A selenium dopant on a bromine site (Se$_{Br}$) (4-fold site) in CsLi$_2$Br$_3$ (P-4m2) (1-in-24 replacement) was studied in r2SCAN+rVV10, where its substitution energy equals 3.1 eV. A chromium dopant on a manganese site (Cr$_{Mn}$) in Ca$_3$Mn$_2$O$_7$ (Cmc2$_1$) (1-in-8 replacement) was studied in r2SCAN+rVV10 (remark: not the ground state), where its substitution energy equals -0.1 eV.